Computed values

crystal, symmetry, functional, remark, magnetic moment [μ_B/atom]
Mo3S4, R-3, r2SCAN+rVV10, -, 0.00
Cu2Pt3O8, C2/m, r2SCAN+U, -, 0.00
Ti5Si2C3 MAX phase, -, DFT-PBEsol, -, 0.00
MoGaSi, Fdd2, DFT-r2SCAN, -, 0.00
NiHg, Pm-3m, DFT-r2SCAN, -, 0.00
Ca3YO4, Pm-3m, DFT-r2SCAN, -, 0.00
Be2SeS, Pmn21, r2SCAN+rVV10, -, 0.00
O-form P2O5, -, DFT-r2SCAN, -, 0.00
YFeCoSi2, I-4m2, DFT-r2SCAN, -, 0.04
CuPt2AuO6, Cmmm, r2SCAN+U, the magnetic order is undecided, 0.06
Ba14CoHf12TaO42, P3m1, r2SCAN+rVV10, -, 0.00
Mg2InB2, P63/mmc, DFT-r2SCAN, -, 0.00